Simulation summary

At the transition-state theory on HSE06-D3(BJ)//r2SCAN+rVV10 level, the reaction SiHCl3(g) → SiCl3* + H* (dissociative adsorption) at two neighbouring atoms of a step's edge (bare Si and bare Si) on otherwise H-terminated Si(001)-(2×1) with nonrebonded SB steps (slab model with a 4.73 nm² lateral cell) (remark: r2SCAN+rVV10 missed its lab check on barriers; a spin crossing wasn't calculated; its electronic state is in doubt) shows a log10 of the rate of crossing the barrier in s⁻¹ (from the gas at 1 Torr, per free site, 400 °C) of 2.3, a log10 of the rate of crossing the barrier in s⁻¹ (from the gas at 1 Torr, per free site, 600 °C) of 2.2, a log10 of the rate of crossing the barrier in s⁻¹ (from the gas at 1 Torr, per free site, 800 °C) of 2.2, a log10 of the rate of crossing the barrier in s⁻¹ (from the gas at 1 Torr, per free site, 1000 °C) of 2.2, a log10 of the rate constant of crossing the barrier in s⁻¹ (from the adsorbed state, 400 °C) of 9.4 and a log10 of the rate constant of crossing the barrier in s⁻¹ (from the adsorbed state, 600 °C) of 10.1.